NH4V(NH3)O(PO4) (P21) by HSE06 → highest V on-site moment magnitude within atom-centered spheres 0.71 μ_B, highest O on-site moment magnitude within atom-centered spheres 0.10 μ_B
GeVF5 (#15) by r²SCAN+U → width of the fully spin-polarized energy window below the VBM 1.14 eV, onset of opposite-spin states above the bottom of the conduction band 1.24 eV
CsErMnBr6 (P312) by r²SCAN+U+rVV10 → valence-band effective DOS at 300 K 4.3e+20 cm⁻³, ΔE to next VB (same spin) 0.00 eV, separation of the valence-band edges of the two spin channels 0.62 eV
Sr2Ag3AuAl4 (#115) by r²SCAN → mean atoms-in-molecules (AIM) charge on Sr 1.39 e, mean atoms-in-molecules (AIM) charge on Ag -1.59 e, mean atoms-in-molecules (AIM) charge on Au -1.93 e, mean atoms-in-molecules (AIM) charge on Al 0.98 e
K2CrS3 (#15) by r²SCAN+rVV10 → mean-field critical temperature 202 K, Weiss temperature 202 K, spin wave (SW) bandwidth WSW 104 meV
AgMn2SnSe4 (I-42m) by r²SCAN+rVV10 → magnetic polarization J 0.49 T
Ba2ZnMoO6 (Fm-3m) by r²SCAN → CBM effective mass 1.60 m_e
CrMnAl2 (#99) by r²SCAN → R(450 nm) 49 %, R(550 nm) 51 %, R(633 nm) 54 %, R(650 nm) 55 %
TiIrPtAl (I-4m2) by r²SCAN (remark: metallic, and in good metals electrons carry most of the heat) → Pugh ratio (K/G) 2.24, compressional wave velocity 5.32 km/s, transverse acoustic velocity 2.81 km/s, average sound speed v_avg 3.15 km/s, Debye temperature θD 384 K, minimum lattice thermal conductivity 1.0 W/m·K
Sr3GeBr2 (#71) by r²SCAN+rVV10 shifted to the HSE06 gap → n∞ 3.04, high-frequency dielectric constant 9.25, refractive index at 589 nm 2.80, long-wavelength birefringence 0.528, birefringence at a wavelength of 589 nm 0.973, E_onset (direct absorption, α = 1/μm) 0.50 eV
Ac5Sn2O12 (#12) by r²SCAN → 6d-projected electron count per Ac site in the occupied bands 1.1, centre of gravity of the occupied Ac 6d states with respect to the Fermi energy -1.70 eV, 5f-projected electron count per Ac site in the occupied bands 0.4, centre of gravity of the occupied Ac 5f states with respect to the Fermi energy -1.27 eV, 5s-projected electron count per Sn site in the occupied bands 0.6, centre of gravity of the occupied Sn 5s states with respect to the Fermi energy -5.71 eV
Sc2InSe4 (#63) by r²SCAN → principal component of the electric field gradient at the scandium site -0.73 ×10²¹ V/m², quadrupole asymmetry parameter for scandium 0.02, magnitude of CQ(Sc) 3.90 MHz, highest nuclear quadrupole resonance frequency of scandium 0.836 MHz, principal component of the electric field gradient at the indium site 12.8 ×10²¹ V/m², quadrupole asymmetry parameter for indium 0.08
Sc3Pt3Zn (#63) by r²SCAN → average Bader volume of Sc 11.1 Å^3, average Bader volume of Pt 27.0 Å^3, average Bader volume of Zn 14.6 Å^3
Sr3PtZn3 (C2/m) by r²SCAN → volume per atom 27.2 Å³/atom
Fe3Te3O9(TeO3) (#14) by r²SCAN+U → formation energy per atom -1.35 eV atom⁻¹
SrCaZnP2 (#36) by r²SCAN shifted to the HSE06 gap → n∞ 2.83, high-frequency dielectric constant 8.04, refractive index at 589 nm 3.42, long-wavelength birefringence 0.095, birefringence at a wavelength of 589 nm 0.032, E_onset (direct absorption, α = 1/μm) 1.90 eV